DFT results

We ran r²SCAN+rVV10 on cubic K3OI (Pm-3m, #221) and found that its field gradient Vzz (K) is -8.79 ×10²¹ V/m², its field gradient's asymmetry (K) is 0.00, its quadrupole coupling size (K) is 12.8 MHz, its highest NQR line (K) is 6.41 MHz, its field gradient Vzz (O) is 0.00 ×10²¹ V/m² and its field gradient Vzz (I) is 0.00 ×10²¹ V/m².
When K3ScNp2Te6 (C2/m) is calculated with r²SCAN+rVV10, the field gradient Vzz (Sc) is -0.33 ×10²¹ V/m², the field gradient's asymmetry (Sc) is 0.65, the quadrupole coupling size (Sc) is 1.75 MHz and the highest NQR line (Sc) is 0.358 MHz.
When rhombohedral Ba3Rh7Zn2 (R-3m, #166) is calculated with r2SCAN, the field gradient Vzz (Zn) is -8.17 ×10²¹ V/m², the field gradient's asymmetry (Zn) is 0.00, the quadrupole coupling size (Zn) is 24.1 MHz and the highest NQR line (Zn) is 7.23 MHz.
When hexagonal Ca3CuIn3Si2 (P-62m, #189) is calculated with r2SCAN, the field gradient Vzz (Si) is -5.23 ×10²¹ V/m² and the field gradient's asymmetry (Si) is 0.00.
When monoclinic Fr2SrNb2O7 (C2/m, #12) is calculated with r2SCAN, the field gradient Vzz (Nb) is -12.0 ×10²¹ V/m², the field gradient's asymmetry (Nb) is 0.07, the quadrupole coupling size (Nb) is 92.6 MHz and the highest NQR line (Nb) is 15.4 MHz.
When hexagonal YCu3Zn2 (P6/mmm, #191) is calculated with r2SCAN, the field gradient Vzz (Y) is 1.40 ×10²¹ V/m², the field gradient's asymmetry (Y) is 0.00, the field gradient Vzz (Cu) is -1.90 ×10²¹ V/m², the field gradient's asymmetry (Cu) is 0.94, the quadrupole coupling size (Cu) is 10.1 MHz and the highest NQR line (Cu) is 5.74 MHz.
When triclinic MnSb4O12 (P1, #1) is calculated with r²SCAN+U, the field gradient Vzz (Mn) is 2.09 ×10²¹ V/m², the field gradient's asymmetry (Mn) is 0.98, the quadrupole coupling size (Mn) is 16.7 MHz and the highest NQR line (Mn) is 4.43 MHz.
When MnFeP4O12 (C2/c) is calculated with r²SCAN+U, the field gradient Vzz (Mn) is 1.95 ×10²¹ V/m², the field gradient's asymmetry (Mn) is 0.60, the quadrupole coupling size (Mn) is 15.6 MHz, the highest NQR line (Mn) is 4.41 MHz, the field gradient Vzz (Fe) is 16.8 ×10²¹ V/m² and the field gradient's asymmetry (Fe) is 0.10.
When ZrSn2O6 (P-31m) is calculated with r2SCAN, the field gradient Vzz (O) is -7.97 ×10²¹ V/m², the field gradient's asymmetry (O) is 0.10, the quadrupole coupling size (O) is 4.93 MHz and the highest NQR line (O) is 1.48 MHz.
When Ta4Ni5Sn5 (I-4) is calculated with r2SCAN, the field gradient Vzz (Ta) is 4.48 ×10²¹ V/m², the field gradient's asymmetry (Ta) is 0.69, the quadrupole coupling size (Ta) is 344 MHz and the highest NQR line (Ta) is 69.9 MHz.
We ran r²SCAN+U on orthorhombic Mn2(PO4)Cl (Pna21, #33) and found that its field gradient Vzz (P) is 0.74 ×10²¹ V/m², its field gradient's asymmetry (P) is 0.82, its field gradient Vzz (Cl) is -7.34 ×10²¹ V/m², its field gradient's asymmetry (Cl) is 0.38, its quadrupole coupling size (Cl) is 14.5 MHz and its highest NQR line (Cl) is 7.42 MHz.
When orthorhombic TiTa2Ir3 (Cmmm, #65) is calculated with r2SCAN, the field gradient Vzz (Ti) is 0.75 ×10²¹ V/m², the field gradient's asymmetry (Ti) is 0.17, the quadrupole coupling size (Ti) is 4.46 MHz and the highest NQR line (Ti) is 0.953 MHz.
We ran r2SCAN on Er3Ni6Al2 (Im-3m) and found that its field gradient Vzz (Ni) is -3.10 ×10²¹ V/m², its field gradient's asymmetry (Ni) is 0.13, its quadrupole coupling size (Ni) is 12.2 MHz, its highest NQR line (Ni) is 6.09 MHz, its field gradient Vzz (Al) is 2.21 ×10²¹ V/m² and its field gradient's asymmetry (Al) is 0.00.
When monoclinic TbVO2(SeO3)2 (P21/m, #11) is calculated with r2SCAN, the field gradient Vzz (V) is -7.63 ×10²¹ V/m², the field gradient's asymmetry (V) is 0.27, the quadrupole coupling size (V) is 9.60 MHz and the highest NQR line (V) is 2.04 MHz.
When rhombohedral BiCr4Se8 (R-3m, #166) is calculated with r2SCAN, the field gradient Vzz (Bi) is -16.6 ×10²¹ V/m², the field gradient's asymmetry (Bi) is 0.00, the quadrupole coupling size (Bi) is 170 MHz and the highest NQR line (Bi) is 28.3 MHz.
We ran r²SCAN+U on rhombohedral LiPm2FeO6 (R-3, #148) and found that its field gradient Vzz (Li) is 0.067 ×10²¹ V/m², its field gradient's asymmetry (Li) is 0.00, its quadrupole coupling size (Li) is 0.064 MHz, its highest NQR line (Li) is 0.032 MHz, its field gradient Vzz (Fe) is 0.51 ×10²¹ V/m² and its field gradient's asymmetry (Fe) is 0.13.
When cubic LaY6Te8 (Fm-3m, #225) is calculated with r²SCAN+rVV10, the field gradient Vzz (La) is 0.00 ×10²¹ V/m², the field gradient Vzz (Y) is -1.29 ×10²¹ V/m² and the field gradient's asymmetry (Y) is 0.93.
When tetragonal MgPt7Sn2P2 (I4/mmm, #139) is calculated with r2SCAN, the field gradient Vzz (Mg) is 0.11 ×10²¹ V/m², the field gradient's asymmetry (Mg) is 0.00, the quadrupole coupling size (Mg) is 0.523 MHz, the highest NQR line (Mg) is 0.157 MHz, the field gradient Vzz (Sn) is -1.40 ×10²¹ V/m² and the field gradient's asymmetry (Sn) is 0.00.
We ran r2SCAN on hexagonal Mg4NiCu (P6222, #180) and found that its field gradient Vzz (Ni) is -2.53 ×10²¹ V/m², its field gradient's asymmetry (Ni) is 0.05, its quadrupole coupling size (Ni) is 9.92 MHz, its highest NQR line (Ni) is 4.96 MHz, its field gradient Vzz (Cu) is -5.57 ×10²¹ V/m² and its field gradient's asymmetry (Cu) is 0.18.
We ran r²SCAN+rVV10 on monoclinic C4H14F4N2Si (P21/c, #14) and found that its field gradient Vzz (N) is -4.27 ×10²¹ V/m², its field gradient's asymmetry (N) is 0.54, its quadrupole coupling size (N) is 2.11 MHz, its highest NQR line (N) is 1.87 MHz, its field gradient Vzz (Si) is 0.141 ×10²¹ V/m² and its field gradient's asymmetry (Si) is 0.75.
When monoclinic YAuGeTe3 (P21/m, #11) is calculated with r²SCAN+rVV10, the field gradient Vzz (Y) is 2.15 ×10²¹ V/m², the field gradient's asymmetry (Y) is 0.94, the field gradient Vzz (Ge) is -3.89 ×10²¹ V/m², the field gradient's asymmetry (Ge) is 0.02, the quadrupole coupling size (Ge) is 18.4 MHz and the highest NQR line (Ge) is 3.07 MHz.
When hexagonal Hf2VB6 (P6/mmm, #191) is calculated with r2SCAN, the field gradient Vzz (Hf) is 9.66 ×10²¹ V/m², the field gradient's asymmetry (Hf) is 0.01, the quadrupole coupling size (Hf) is 787 MHz, the highest NQR line (Hf) is 169 MHz, the field gradient Vzz (V) is -0.89 ×10²¹ V/m² and the field gradient's asymmetry (V) is 0.05.
We ran r2SCAN on rhombohedral HfV6Sn4 (R-3m, #166) and found that its field gradient Vzz (Hf) is -13.0 ×10²¹ V/m², its field gradient's asymmetry (Hf) is 0.01, its quadrupole coupling size (Hf) is 1060 MHz, its highest NQR line (Hf) is 227 MHz, its field gradient Vzz (V) is -5.52 ×10²¹ V/m² and its field gradient's asymmetry (V) is 0.28.
We ran r2SCAN on hexagonal BaPdCu (P-6m2, #187) and found that its field gradient Vzz (Ba) is -9.47 ×10²¹ V/m², its field gradient's asymmetry (Ba) is 0.00, its quadrupole coupling size (Ba) is 54.1 MHz, its highest NQR line (Ba) is 27.0 MHz, its field gradient Vzz (Pd) is 7.70 ×10²¹ V/m² and its field gradient's asymmetry (Pd) is 0.00.